r²SCAN run on Pd5Cu2Zn2 [Cm] finished: minimum Pd–Cu interatomic distance = 2.56 Å, minimum Cu–Zn interatomic distance = 2.57 Å, minimum Pd–Zn interatomic distance = 2.57 Å